Calculated properties

Within rVV10, V2Se3 (space group C2/m, #12) (uniaxial strain ε = -0.8% along [010]) (remark: doubtful: the average over energy may be far from the value at the Fermi level itself, and can even change the other way) is found to have a density of states within about 0.2 eV of the Fermi level of 0.469 states/eV per atom.
Ge3TeS3Se2 (space group P3m1, #156) was studied in MVS, where its density of states within about 0.2 eV of the Fermi level equals 0.273 states/eV per atom.
Within DFT-PBEsol, Fe2AgAl3 (space group P4/mmm, #123) is found to have a density of states within about 0.2 eV of the Fermi level of 0.774 states/eV per atom, a spin polarisation near the Fermi level of -50.53 %, a shear modulus (Hill average) of 73.65 GPa, a Young's modulus (Hill average) of 189.8 GPa, an elastic constant C11 of 252.5 GPa and an elastic constant C12 of 118.7 GPa.
MnPt4Zn3 (space group Pmmm, #47) was studied in hybrid DFT (HSE06), where its density of states within about 0.2 eV of the Fermi level equals 0.177 states/eV per atom, its spin polarisation near the Fermi level equals -8.63 % and its largest spin moment on one atom equals 4.393 μB.
CaAu5Ga2 (space group Immm, #71) (cell parameters taken from CaAu5Si2) was studied in rev-vdW-DF2, where its density of states within about 0.2 eV of the Fermi level equals 0.434 states/eV per atom.
WTa2S4Se2 (space group P-6m2, #187) ((0001) biaxial strain, ε∥ = -4.5%, ε⊥ = 0) was studied in rev-vdW-DF2, where its density of states within about 0.2 eV of the Fermi level equals 0.550 states/eV per atom, its energy relative to the unstrained cell equals 68.46 meV/atom and its mean in-plane stress, positive in tension equals -13.15 GPa.
CoCu (space group R-3m) (at 10 GPa) was studied in DFT-PBEsol, where its density of states within about 0.2 eV of the Fermi level equals 0.979 states/eV per atom, its mean Fermi velocity equals 3.426 10⁵ m/s, its spin polarisation near the Fermi level equals -63.60 %, its largest spin moment on one atom equals 1.488 μB and its enthalpy relative to the P-3m1 structure equals 91.78 meV/atom.
Within DFT (r2SCAN), Ti4NiGaN2 (space group P-6m2) (-0.5% uniaxial strain along [1-100]) is found to have a density of states within about 0.2 eV of the Fermi level of 0.676 states/eV per atom, an energy relative to the unstrained cell of 0.213 meV/atom and a uniaxial stress, positive in tension of -1.190 GPa.
NiCo6Ge (space group P-6m2, #187) ((0001) biaxial strain, ε∥ = +1.5%, ε⊥ = 0) was studied in vdW-DF2, where its density of states within about 0.2 eV of the Fermi level equals 1.332 states/eV per atom, its spin polarisation near the Fermi level equals -71.66 %, its largest spin moment on one atom equals 1.520 μB, its energy relative to the unstrained cell equals 6.106 meV/atom and its mean in-plane stress, positive in tension equals 5.144 GPa.
Nb2Ti2BiSb (space group I4mm) (on the lattice of Zr2Ti2BiSb) was studied in DFT (LDA), where its density of states within about 0.2 eV of the Fermi level equals 0.918 states/eV per atom.
IrZn7 (space group Fm-3m, #225) was studied in LDA (VWN), where its density of states within about 0.2 eV of the Fermi level equals 0.424 states/eV per atom.
Within HSE12s, La4AsTe3 (space group Cmmm) is found to have a density of states within about 0.2 eV of the Fermi level of 0.434 states/eV per atom.
HfPo (space group P63/mmc, #194) was studied in TM, where its density of states within about 0.2 eV of the Fermi level equals 0.409 states/eV per atom and its mean Fermi velocity equals 2.381 10⁵ m/s.
Within DFT (r2SCAN), V7Mo (space group P4/mmm) is found to have a density of states within about 0.2 eV of the Fermi level of 1.568 states/eV per atom.
SrCaMg2Ag4 (space group Pmm2, #25) (+2.4% (010) biaxial strain) was studied in AM05, where its density of states within about 0.2 eV of the Fermi level equals 0.458 states/eV per atom.
SrAl6 (space group P4/mmm) (on the lattice of SrGa6) was studied in DFT (r2SCAN), where its density of states within about 0.2 eV of the Fermi level equals 0.312 states/eV per atom.
Within hybrid DFT (HSE06), Ta2Co2Ag (space group P4/mbm) is found to have a density of states within about 0.2 eV of the Fermi level of 0.404 states/eV per atom, a shear modulus (Hill average) of 100.1 GPa, a Young's modulus (Hill average) of 259.9 GPa, an elastic constant C11 of 307.4 GPa, an elastic constant C12 of 175.9 GPa and an elastic constant C13 of 136.7 GPa.
Within r²SCAN+rVV10, VMoPd8 (space group P4/m, #83) (cell parameters taken from VMoNi8) is found to have a density of states within about 0.2 eV of the Fermi level of 0.630 states/eV per atom.
Within DFT-PBEsol, K2NbCl2Br4 (space group C2/m, #12) (at 0.5 gigapascals) is found to have a density of states within about 0.2 eV of the Fermi level of 0.957 states/eV per atom.
Within mBEEF, Ba2Ag4CuGe3 (space group P-4m2, #115) (remark: doubtful) is found to have a density of states within about 0.2 eV of the Fermi level of 0.410 states/eV per atom.
RbTaBr3 (space group P63/mmc, #194) (cell parameters taken from RbVBr3) was studied in DFT-PBEsol (remark: doubtful: a missing or small moment may come from starting with too little spin, or none), where its density of states within about 0.2 eV of the Fermi level equals 1.412 states/eV per atom.
WMo2Te6 (space group C2/m, #12) was studied in MS-PBEl, where its density of states within about 0.2 eV of the Fermi level equals 0.546 states/eV per atom.
Within DFT (LDA), D022 VPd3 (space group I4/mmm) is found to have a density of states within about 0.2 eV of the Fermi level of 0.919 states/eV per atom, a mean Fermi velocity of 2.722 10⁵ m/s and a largest spin moment on one atom of 0.002 μB.
Within DFT-PBEsol, TaMoCo5Cu (space group P4/mmm) is found to have a density of states within about 0.2 eV of the Fermi level of 0.571 states/eV per atom, a spin polarisation near the Fermi level of -7.74 %, a shear modulus (Hill average) of 135.6 GPa, a Young's modulus (Hill average) of 347.5 GPa, an elastic constant C11 of 394.2 GPa and an elastic constant C12 of 186.0 GPa.
TaCuB (space group Cmcm) (at 8 GPa) was studied in HSE12s, where its density of states within about 0.2 eV of the Fermi level equals 0.295 states/eV per atom.
Within LAK, Ta6PtAl2 (space group P-62m, #189) is found to have a density of states within about 0.2 eV of the Fermi level of 0.433 states/eV per atom.
Ru2BiO6 (space group P-31m, #162) was studied in OFR2 (remark: doubtful: the average over energy may be far from the value at the Fermi level itself, and can even change the other way), where its density of states within about 0.2 eV of the Fermi level equals 0.805 states/eV per atom.
L12 TiCo3 (space group Pm-3m) (+2.4% uniaxial strain along [111]) was studied in DFT (r2SCAN) (remark: doubtful), where its density of states within about 0.2 eV of the Fermi level equals 0.821 states/eV per atom, its mean Fermi velocity equals 2.789 10⁵ m/s, its spin polarisation near the Fermi level equals -92.79 %, its largest spin moment on one atom equals 1.304 μB, its energy relative to the unstrained cell equals 6.819 meV/atom and its uniaxial stress, positive in tension equals 7.769 GPa.
Within mBEEF, W3NP (space group I4/mcm, #140) is found to have a density of states within about 0.2 eV of the Fermi level of 0.413 states/eV per atom.
Within vdW-DF-C09, Hf2PtS4Te2 (space group P3m1) (on the lattice of Hf2ZrS4Te2) is found to have a density of states within about 0.2 eV of the Fermi level of 0.167 states/eV per atom.
Within TPSS, InVF6 (space group Fm-3m, #225) (remark: doubtful: the average over energy may be far from the value at the Fermi level itself, and can even change the other way) is found to have a density of states within about 0.2 eV of the Fermi level of 1.010 states/eV per atom.
Al4BN4As (space group R3m) was studied in vdW-DF, where its density of states within about 0.2 eV of the Fermi level equals 0.104 states/eV per atom.